DFT results

| Crystal | Symmetry | Case | Theory | Mean lateral strain ε_lat [%] |
|---|---|---|---|---|
| μ-Nb₆Co₇ | R-3m, #166 | ε_[0001] = +2%, uniaxial | GGA-PBEsol | -0.560 |